Within r²SCAN+rVV10, DyRu2Si2 [I4/mmm] (partner: Cu(001)) is found to have a work of adhesion to Cu(001) by r2SCAN+rVV10 of 2.97 J/m².
ErIr3B2 [P6/mmm] (partner: Cu(001)) was studied in r²SCAN+rVV10, where its work of adhesion to Cu(001) by r2SCAN+rVV10 equals 3.46 J/m² and its wetting ratio with Cu(001) by r2SCAN+rVV10 equals 0.85.
Sc<sub>2</sub>Ti<sub>5</sub>B<sub>8</sub>C<sub>3</sub> [No. 156] (partner: Cu(001)) was studied in r²SCAN+rVV10, where its work of adhesion to Cu(001) by r2SCAN+rVV10 equals 4.63 J/m².
Within r²SCAN+rVV10, DyCu2Si2 [#139] is found to have a work of adhesion to Cu(001) by r2SCAN+rVV10 of 3.13 J/m², an energy of the interface with Cu(001) by r2SCAN+rVV10 of 0.73 J/m² and a wetting ratio with Cu(001) by r2SCAN+rVV10 of 0.76.
L12 Ni3Ge [Pm-3m] (partner: Cu(001)) was studied in r²SCAN+rVV10, where its work of adhesion to Cu(001) by r2SCAN+rVV10 equals 3.64 J/m² and its wetting ratio with Cu(001) by r2SCAN+rVV10 equals 0.89.
Within r²SCAN+rVV10, Ga<sub>2</sub>Ti<sub>7</sub>O<sub>6</sub> [No. 12] is found to have a work of adhesion to Cu(001) by r2SCAN+rVV10 of 1.95 J/m², an energy of the interface with Cu(001) by r2SCAN+rVV10 of 1.64 J/m² and a wetting ratio with Cu(001) by r2SCAN+rVV10 of 0.48.
Within r²SCAN+rVV10, Y<sub>6</sub>C<sub>2</sub>N [No. 12] is found to have a work of adhesion to Cu(001) by r2SCAN+rVV10 of 2.85 J/m², an energy of the interface with Cu(001) by r2SCAN+rVV10 of 0.19 J/m² and a wetting ratio with Cu(001) by r2SCAN+rVV10 of 0.70.
Hf(CN<sub>2</sub>)<sub>2</sub> [No. 60] (partner: Cu(001), face: (1 0 0)) was studied in r²SCAN+rVV10 (remark: relaxed again to a b axis 9% shorter than its try's), where its work of adhesion to Cu(001) by r2SCAN+rVV10 equals 0.88 J/m².
Within r²SCAN+rVV10, Sc<sub>5</sub>Ti<sub>6</sub>B<sub>10</sub>C<sub>6</sub> [No. 164] is found to have a work of adhesion to Cu(001) by r2SCAN+rVV10 of 4.14 J/m².
DyRu2SiC [#63] (partner: Cu(001)) was studied in r²SCAN+rVV10, where its work of adhesion to Cu(001) by r2SCAN+rVV10 equals 2.95 J/m², its wetting ratio with Cu(001) by r2SCAN+rVV10 equals 0.72 and its energy of the interface with Cu(001) by r2SCAN+rVV10 equals 1.18 J/m².
TiCoB<sub>3</sub> [No. 63] (partner: Cu(001)) was studied in r²SCAN+rVV10, where its work of adhesion to Cu(001) by r2SCAN+rVV10 equals 3.42 J/m².